DFT results

Calculations on gaseous AsH2Me (name: methylarsine) with ωB97X-D3(BJ) yield a centre-to-ligand As–H distance of 1.519 Å, an As–C separation of 1.968 Å, an angle between the As–C and As–H bonds of 96 degrees and a H–As–H interatomic angle of 93 degrees. Calculations on gaseous AsH2(NMe2)⁺ (doublet, cation of: (dimethylamino)arsine) with ωB97X-D3(BJ) yield a centre-to-ligand As–H distance of 1.511 Å, an As–N separation of 1.871 Å, a H–As–H interatomic angle of 97 degrees and an angle between the As–H and As–N bonds of 94 degrees. Calculations on gaseous AsH2(tBu) (name: (tert-butyl)arsine) with ωB97X-D3(BJ) yield a centre-to-ligand As–H distance of 1.522 Å, a centre-to-ligand As–C distance of 1.983 Å, an angle between the As–C and As–H bonds of 96 degrees and a H–As–H interatomic angle of 93 degrees. With ωB97X-D3(BJ), we obtain for gaseous AsH2Et⁺ (doublet, cation of: ethylarsine) a centre-to-ligand As–H distance of 1.498 Å, a centre-to-ligand As–C distance of 1.931 Å, an angle between the As–C and As–H bonds of 112 degrees and a H–As–H interatomic angle of 107 degrees.